First-principles data

| formula | symmetry | case | measured | functional | calculated band gap [eV] |
|---|---|---|---|---|---|
| intermetallic Au5Cu | P4/mmm | (110) face, 6.1 Å film | - | PBEsol | 0.0 |
| calcium indium nitride (Ca3InN3) | Cmcm | (001) face, 12.5 Å film | - | HSE06 | 1.1 |
| intermetallic W5Al | C2/m | - | - | HISS | 0.0 |
| Sc4AsS3 | I4/mmm | (100) face, 7.8 Å film | - | HSE06 | 0.0 |
| Sr2CuFeO3S | P4/nmm | (100) surface, 7.7 Å film | - | PBEsol+DMFT | 2.2 |
| intermetallic Mo2RuNi | - | (100) film, about 8 Å thick ({110} on the underlying tetragonal axes), with Ag for the outermost Ni | - | HSE06 | 0.0 |
| NaCdPS4 | I-4 | (100) face, 9.6 Å film | - | LDA | 2.5 |
| IrSbP | P21/c | (001) face, 5.8 Å film | - | r2SCAN | 0.0 |
| ordered InP0.25As0.75 | R-3m | (11-20) face, 9.9 Å film | - | HSE06 | 0.0 |
| zirconium rhodium nitride (Zr3RhN) | Cmcm | - | - | HSE06 | 0.0 |
| scandium zirconium nitride (Sc2ZrN3) | Immm | (001) face, 4.8 Å film | - | HSE12s | 0.0 |
| ordered LiAl0.5Ga0.5Te2 | Pc | - | - | PBE0 | 3.3 |
| nickel palladium boride (Ni3PdB2) | Pm | - | - | HSE06 | 0.0 |
| Mg4ZnSTe4 | P1 | - | - | HSE06 | 3.0 |
| PbO | P212121 | (010) surface, 8.2 Å film | bulk PbO (tetragonal, P4/nmm): band gap 1.9 eV (indirect) | HSE06 | 3.1 |
| Ta5W4Pt | P4/mmm | (110) surface, 6.9 Å film | - | HSE06 | 0.0 |